Simulation summary

Compound & Space group & System & Functional & Remark & Result \\
\hline
amorphous 4:1:1 indium-gallium-zinc oxide & - & In atom (neighbours O at 2.04, 2.07, 2.12, 2.17 and 2.18 Å; nearest metal Zn at 2.98 Å; 2.54 Å from the defect) at interstitial H (charge +1; as a hydroxyl; nearest metals Ga at 2.5 Å, In at 2.5 Å, In at 2.5 Å, Zn at 2.7 Å and In at 3.3 Å) & LAK on r²SCAN geometries & such values missed their lab check, which had only other elements; a learned potential made the glass & indium-115 quadrupolar coupling C_Q -79 MHz; EFG asymmetry parameter η 0.66 \\
bare Mo(110) & - & MoO2Cl2 adsorbed on a full inhibitor layer of benzotriazole (bound by benzotriazole → C6H5N3*; 2.0 per nm²), 1.54 nm² cell & transition-state theory on rev-vdW-DF2//r²SCAN+rVV10 & not checked against measurements; with estimated vibrations & Arrhenius E$_{des}$ for intact molecular desorption at 400 °C 2.62 eV; log10 of the rate constant for non-dissociative desorption in s⁻¹ at 250 °C -7.1; log10 of the rate constant for non-dissociative desorption in s⁻¹ at 400 °C -1.4; log10 of the rate constant for non-dissociative desorption in s⁻¹ at 550 °C 2.1 \\
beta-Ga2O3 & C2/m & Mg on Ga's site, charge +1, spin 1, on the Ga site with 6 O at a mean 2.00 Å, about C1 symmetry, nucleus: Ga with 4 O at 1.82 to 1.90 Å, 4.3 Å from the atom with the most spin, mean of 2 alike & HSE06 hybrid DFT & - & integrated spin magnetization in the atom's Voronoi volume -0.004 electrons; spin-up minus spin-down s occupation in the atom's PAW sphere -0.002 electrons; site-projected net spin of p character (PAW sphere) -0.004 electrons; d-orbital spin population in the atom's PAW sphere 0.002 electrons \\
MoSi$_2$ & - & [3$\bar{3}$1] step on the (110) surface, C11b structure, unreconstructed, one layer high, from the vicinal (3 2 -3) surface with terraces 5.6 Å wide, for the Mo atom with 6 neighbours within 3.13 Å & DFT (PBEsol) & - & displacement u$_⊥$ from the bulk lattice site (normal to the vicinal plane, positive outwards) -0.13 Å; average change from bulk in the lengths of bonds to neighboring atoms -3.4 %; centroid of the occupied d-projected DOS with respect to E$_F$ -2.20 eV \\
α-quartz SiO$_2$ & - & $\mathrm{Y_{Si}}$, charge 0, spin 1/2, about C1 symmetry, nucleus: O with 2 Si at 1.60 to 1.61 Å, 2.6 Å from the atom with the most spin & r²SCAN on HSE06 geometries & - & nuclear quadrupole coupling constant of ¹⁷O -4.89 MHz; integrated spin magnetization in the atom's Voronoi volume 0.058 electrons \\
three-coordinated Si defect (2 × N, 1 × O neighbors) near the interface of Si(001) with Si$_2$N$_2$O & - & 3.4 Å into the amorphous Si2N2O from interface 2, total charge 0, reaction: Si• + H2 → Si-H + H & HSE06 + transition-state theory with a kT/h prefactor & one path at one site in one model; the released atom ends up bonded, not free; an end point may not be fully relaxed; not checked against measurements & log10 k$_f$ (k$_f$ in s⁻¹, ZPE-corrected) at 125 °C 4.5; log10 k$_f$ (k$_f$ in s⁻¹, ZPE-corrected) at 400 °C 8.2 \\
antiferrodistortive SrTiO$_3$ & - & $\mathrm{Cu_{Ti}}$, charge -2, spin 1/2, about C1 symmetry, nucleus: Ti with 6 O at 1.80 to 2.06 Å, 3.86 Å from the atom with the most spin & HSE06 hybrid DFT & hardly checked against measurements for such a metal; some of the distortion may be the host's own & isotropic hyperfine parameter a for ⁴⁷Ti -2.99 MHz; anisotropic HFCC b(⁴⁷Ti) in A∥ = A$_{iso}$ + 2b -0.34 MHz \\
dissociative electron attachment to gas-phase RuO$_2$F$_2$ yielding RuOF$_2$⁻ + O & - & - & CCSD(T)//ωB97X-D3(BJ) & not checked against measurements; a large triples correction & 0 K thermochemical limit for the reaction 1.16 eV \\
CH$_2$NH(a) → CH$_2$(a) + NH(a) at the Al-terminated Al$_3$Ti(110) surface & - & - & rev-vdW-DF2 & - & transition-state C–N bond length for the bond being broken 1.88 Å; modulus of the imaginary harmonic frequency of the transition structure on a rigid slab 577 cm⁻¹; net adsorbate charge at the transition state from Bader analysis -1.93 e; ZPE difference between transition state and initial state -0.12 eV \\
germanium interstitial in amorphous Ta$_{36}$Si$_{14}$N$_{50}$ & - & initially placed in the largest voids and relaxed, averaged over sites & r2SCAN meta-GGA & a learned potential made the glass & net Bader charge on Ge at the saddle point of the lowest-barrier jump -0.15 e; atomic volume of Ge from Bader analysis, saddle point of the easiest hop 17.9 Å^3; m_Ge at the transition state (TS) of the lowest-barrier hop 0.0 μB; nearest-neighbor distance of Ge at the saddle point of the lowest-barrier hop 2.11 Å \\
ordered Ge$_{0.25}$Si$_{0.75}$ & P$\bar{4}$m2 & $\mathrm{F_{Ge}}$, alloy with ordered site occupancies & r2SCAN meta-GGA & this charge state isn't settled; may be far off, from a poor partition & QTAIM charge of the F atom with the defect in the -1 charge state -0.93 e \\
AsH$_3$/wz-ZnO(10$\bar{1}$0), hydroxylated (terminal OH: 3.0 nm⁻², bridging OH: 3.0 nm⁻², H$_2$O: 3.0 nm⁻²) & - & non-dissociative adsorption, θ = 0.75 nm⁻² & r²SCAN+rVV10 & not checked against measurements & binding energy to the surface (negative if bound) -0.34 eV \\
adsorbed CH$_3$CH(CH$_2$)CH$_3$ on Al-terminated Al$_3$Ta(110) & - & - & rev-vdW-DF2 & this method missed its lab check & formation energy with CH$_4$(g) and H$_2$(g) as reference states 2.07 eV \\
polar orthorhombic (Pca21) HfO2 with Sc on 6.25% of the cation sites, compensating vacancies on 1.56% of the O sites and uncompensated vacancies on 1.56% of the O sites & - & stress-free, one quasi-random Hf30Sc2O62 cell, single domain, axis 1 the long one and 3 along the polarization as counted from fluorite & r2SCAN meta-GGA & not checked against measurements & piezoelectric strain coefficient d$_{33}$ -1.7 pm/V; piezoelectric strain coefficient d$_{31}$ -2.9 pm/V; piezoelectric strain coefficient d$_{32}$ -1.6 pm/V; piezoelectric strain coefficient d$_{15}$ -2.8 pm/V; piezoelectric strain coefficient d$_{24}$ 7.1 pm/V; effective thin-film piezoelectric constant d33,f, clamped in plane, along c -3.08 pm/V \\
the aqueous cleavage of the Al-N bond of Al(OH)2(H2O)-NHAl(OH)2(H2O) (a cluster model of AlN) by F⁻ & - & 3 further explicit waters, etchant at 1 mol/L, a path on which the metal first binds the new group & PBE0-D3(BJ)/SMD//B3LYP-D4 & this method missed its lab check; includes the metal's uptake of water; the metal may hold too few waters; forms with a further bridge, which can be much lower, were left out & free energy of the pre-reaction complex with respect to the isolated reactants at 25 °C -6.9 kJ/mol; Gibbs activation energy ΔG‡ of TS1 measured from the separate reactants (2 H transfers with formation of the Al-F bond, 25 °C) 25.2 kJ/mol; G$_{rel}$ of the intermediate after coordination of a new non-water ligand to the metal and before bond cleavage (25 °C, reference: separated reactants) -36.1 kJ/mol; Gibbs free energy change ΔG on going from the separated reactants to the second TS (Al–N scission) at 25 °C 19.0 kJ/mol; product-complex free energy at 25 °C, referenced to the free reactants -67.6 kJ/mol \\
amorphous In$_2$O$_3$ & - & In atom (bonded to 5 O at 2.08 to 2.44 Å), melt-quench model no. 3, without defects & LAK on r²SCAN geometries & such values missed their lab check, which had only other elements; a learned potential made the glass & indium-115 quadrupolar coupling C_Q -157 MHz \\